Simulation summary

With r²SCAN+rVV10, we obtain for the reaction Ge-Se + H2O → Ge-OH + H-Se of one molecule with one Ge-Se bond in a-GeSe2 (one 2.41 Å bond screened for a low transition-state energy, first shell of attacked Ge: 4 Se, of leaving Se: 2 Ge at 108° from the bond, before the molecule is introduced) (remark: a learned potential made the glass) a Bader charge on Ge at the site of attack of 0.99 e and a net Bader charge on the departing Se of -0.54 e.

With r²SCAN+rVV10, we obtain for the reaction Ge-O + CH3OH → Ge-OCH3 + H-O of one molecule with one Ge-O bond in amorphous GeO2 (at one 1.74 Å bond picked as typical, with the attacked Ge bonded to 4 O, and the leaving O to 2 Ge at an angle of 126° to the bond, at the transition state) (remark: a learned potential made the glass; the highest of 2 saddles) a Bader charge on Ge at the site of attack of 2.51 e, a net Bader charge on the departing O of -1.25 e, a Bader charge of the molecule-derived O of -1.21 e and a Bader charge of the transferred hydrogen of 0.65 e.

With r²SCAN+rVV10, we obtain for the reaction Ge-Ge + HF → Ge-F + H-Ge of one molecule with one Ge-Ge bond in a-GeSe (at one 2.5 Å bond picked for a low product, with the attacked Ge bonded to 3 Se and 1 Ge, and the leaving Ge to 4 Ge at angles of 82°, 107° and 112° to the bond, in the product) (remark: a learned potential made the glass) a Bader charge on Ge at the site of attack of 1.36 e, a net Bader charge on the departing Ge of 0.33 e, a Bader charge of the molecule-derived F of -0.74 e and a Bader charge of the transferred hydrogen of -0.29 e.

Calculations on the reaction Ge-S + HBr → Ge-Br + H-S of one molecule with one Ge-S bond in a-GeS2 (at a representative 2.27 Å Ge–S bond, attacked Ge coordinated by 4 S, leaving S by 2 Ge, Ge–S–Ge angle 82°, before adsorption of the molecule) with r²SCAN+rVV10 (remark: a learned potential made the glass) yield a Bader charge on Ge at the site of attack of 1.38 e and a net Bader charge on the departing S of -0.74 e.